Simulation summary

When lead at the hafnium position in monoclinic HfO2 (P2_1/c) (net spin 1 μB at charge -1 and 0 μB at charge -2) is calculated with HISS (remark: one charge is never the lowest (negative U); such values missed their lab check), the reorganization energy in charge state -1, from the optimized geometry of charge state -2 is 1.13 eV, the Huang–Rhys factor S for relaxation in charge state -1 from the geometry of charge state -2 is 21, the effective harmonic phonon energy of the q = -1 potential energy curve in the -1/-2 configuration coordinate diagram is 49 meV, the reorganization energy in charge state -2, from the optimized geometry of charge state -1 is 1.18 eV, the Huang–Rhys factor S for relaxation in charge state -2 from the geometry of charge state -1 is 22 and the effective harmonic phonon energy of the q = -2 potential energy curve in the -1/-2 configuration coordinate diagram is 48 meV.